2H-MoS₂ in P6₃/mmc, interstitial H atom, 2H polytype, at the measured lattice, charge +1, atom: S with 1 H at 1.37 Å and 3 Mo at 2.37 Å, 1.4 Å from the defect
functional: r2SCAN ΔSCF
remark: such values missed their lab check, which had only other elements
change in sulfur 2p binding energy from its perfect-crystal value: 2.13 eV
initial-state term of ΔE_B(S 2p) (defective minus perfect crystal): 1.86 eV
final-state term of the S 2p CLS (referenced to the defect-free bulk): 0.27 eV